formula; symmetry; system; theory; remark; result
Cs₂Hg₂NiBr₈; C2/m, monoclinic; -; PBEsol with ACBN0's U's; -; average ACBN0 Hubbard U on the p orbitals of the most electronegative anion 4.0 eV
AgGaGe₂Se₆; Cc, monoclinic; As(Ge) center; the study of a defect in HSE06 (on r2SCAN+rVV10's structures); -; "HSE06 acceptor ionisation energy of the defect, measured from the top of the valence band 1.11 eV; HSE06 ionization energy of the deepest defect level, measured from the nearer band edge 1.05 eV; E_C − E_D of the dopant (HSE06) 1.05 eV"
Zr₅AgSb₃; P6₃/mcm, hexagonal; -; r2SCAN; -; formation energy from the elements -0.71 eV/atom
Er₂OsCd; P4/mmm, tetragonal; -; r2SCAN+rVV10, with faces that a learned potential relaxed and DFT didn't; -; formation energy of a 5 nm nanoparticle from MLIP-relaxed slabs (no DFT relaxation) -0.164 eV/atom
(112̄0) BiGaO₃ surface; R3c, rhombohedral; -; r2SCAN; -; E_surf 1.07 J/m^2
(100) SiSeS surface; P2₁/c, monoclinic; -; r2SCAN+rVV10; -; "semi-local DFT electron affinity (EA) 3.42 eV; ionisation potential from a semi-local functional 6.35 eV"
AgIn₂AsTe₂; I4̄m2, tetragonal; -; r2SCAN+rVV10; -; "theoretical density 5.85 g/cm³; energy relative to the most stable decomposition products 12 meV atom⁻¹; atomization energy per atom 3.08 eV/atom"
InAlBi₂; I4̄2d, tetragonal; -; RPBE; relaxed again to a volume 9% larger than its try's; RPBE ΔE_ads(*H) 0.48 eV
Sc4Se3S2; C2/m; -; r2SCAN; -; magnetic moment 0.00 Bohr magnetons per atom
Cs₄AuCl₃; P4/mmm, tetragonal; -; r2SCAN+rVV10; -; "theoretical density 4.98 g/cm³; energy relative to the most stable decomposition products 5 meV atom⁻¹; atomization energy per atom 3.19 eV/atom"
Cu₁₆In₇SbO₃₂; C2, monoclinic; -; r2SCAN; -; magnetic moment 0.00 Bohr magnetons per atom
MnAl6; Cmcm; -; LDA; -; V/N 14.6 Å³/atom
BaSiN₂; Cmce, orthorhombic; -; an estimate of Ce³⁺'s light (r2SCAN+U ΔSCF and a learned potential's force constants); -; "predicted Stokes shift ΔS of the Ce³⁺ activator 0.27 eV; estimated PL linewidth of each Ce(III) doublet component at room temperature 208 meV"
Sc₃GeN; P4/mbm, tetragonal; -; r2SCAN; -; magnetic moment 0.16 Bohr magnetons per atom
Cu2Ga2TeS3; C2; -; r2SCAN+rVV10; -; magnetic moment 0.00 Bohr magnetons per atom
SrMg8Zn3Te12; P1; -; r2SCAN; -; clamped-ion permittivity ε_∞ computed with the r2SCAN functional 5.49